Computed values

With r2SCAN+rVV10, we obtain for Fe3Al (110) [Fm-3m] on top of CoAl2O4 (110) [Fd-3m] a minimum interfacial distance of 1.93 angstrom and an interfacial dipole of 0.175 eV.